First-principles data

compound	space group	system	functional	calculated smallest direct gap [eV]	measured
B1 barium monosulfide	-	under an applied pressure of 6 GPa	GW (G0W0@PBE)	3.158	BaS (NaCl type, Fm-3m) at ambient pressure: smallest direct gap 3.94 eV (single crystal, 2 K, direct gap at X point)
rock-salt CaS	Fm-3m	-1.6% biaxial strain in the (111) plane	GW (G0W0@PBE)	4.876	unstrained CaS (NaCl type, Fm-3m): smallest direct gap 5.34 eV (single crystal, 2 K, direct gap at X point)